Computed values

Ta (Im-3m, #229), Ta-site Y at the energy barrier top for 1/2[1-11] shear on (110); r2SCAN (remark: not checked against measurements); E<sub>seg</sub> at the site nearest the fault plane, negative for binding -0.561 eV; change in fault energy per 1% of sites, estimated for a dilute random solid solution -21.6 mJ/m²